DFT results

- Co at the Σ3(111)[1-10] symmetric tilt CTB of fcc Cu, substitutional solute on the Cu site, 3.01 atoms nm⁻²: r2SCAN meta-GGA (remark: the solute's site lies off the boundary plane) d_min(Co-Cu) 2.53 Å, QTAIM (Bader) atomic charge of the Co solute 0.19 e, segregation-induced normal expansion of the grain boundary, relative to the undecorated boundary 0.01 Å, local magnetic moment on the Co solute 1.84 Bohr magnetons